tetragonal AgMnOTe (#129) by r2SCAN -> 400–700 nm absorption cross section per volume of a sphere in water in the small-particle limit 10 μm²/μm³, 700–1350 nm absorption cross section per volume of a sphere in water in the small-particle limit 20 μm²/μm³
rhombohedral Hf2MgO6Rb2 (#148) by r²SCAN shifted to the HSE06 gap -> refractive index at 589 nm (E ⊥ c) 1.85, nc(589 nm) 1.76
Ba2Np3Se8 (C2/m) by r²SCAN+rVV10 shifted to the HSE06 gap -> RI (long-wavelength limit) 2.42, electronic part of the relative permittivity (εel) 5.88, 589 nm refractive index 2.84, long-wavelength Δn 0.200, 589 nm birefringence 0.478, threshold energy for direct absorption of 1 per micrometer 1.99 eV
monoclinic IrNiO6Tl2 (#12) by r²SCAN+U -> computed Eg 0.0 eV
orthorhombic RhSc4Te (#62) by r2SCAN -> per-atom electron population of the occupied Sc(3d) states 1.9, barycentre of the filled part of the Sc 3d band referenced to the Fermi energy -1.63 eV, per-atom electron population of the occupied Rh(4d) states 8.4, barycentre of the filled part of the Rh 4d band referenced to the Fermi energy -2.96 eV, per-atom electron population of the occupied Te(5s) states 1.7, barycentre of the filled part of the Te 5s band referenced to the Fermi energy -12.68 eV
NaHgRhF6 (P-31c) by r2SCAN -> electron density-of-states effective mass 2.4 m_e, conduction-band effective DOS at room temperature 9.1e+19 per cm³, energy separation to the next conduction band 0.74 eV, mh* 21 m_e, density of states effective mass of holes 35 m_e, effective density of states in the valence band at room temperature 5.3e+21 per cm³
tetragonal GaInIr2 (#123) by r2SCAN -> modulus of the gallium nuclear quadrupole coupling e²Qq/h 6.92 MHz, highest nuclear quadrupole resonance frequency of gallium 3.46 MHz
orthorhombic GeIn3Sr2 (#25) by r2SCAN -> worst-axis ρ0λ 37.1 ×10⁻¹⁶ Ω m²
CsTaBr6 (F-43m) by r²SCAN+rVV10 -> splitting of the top two valence bands 0.00 eV
orthorhombic CuInSb2Se5 (#36) by HSE06 -> computed Eg^dir 1.00 eV, computed band-gap energy (incl. SOC) 0.95 eV, computed Eg^dir (with SOC) 0.95 eV
orthorhombic Cu2PS3 (#44) by r2SCAN -> Vzz(Cu) -0.79 ×10²¹ V/m², EFG asymmetry parameter η at the Cu site 0.06, modulus of the copper nuclear quadrupole coupling e²Qq/h 4.21 MHz, highest nuclear quadrupole resonance frequency of copper 2.11 MHz, Vzz(P) -4.99 ×10²¹ V/m², EFG asymmetry parameter η at the P site 0.57
Sn2TaNbSe4 (P-6m2) by r2SCAN -> λ_dip (reflectance) 450 nm, reflectance R(λ_dip) 37 %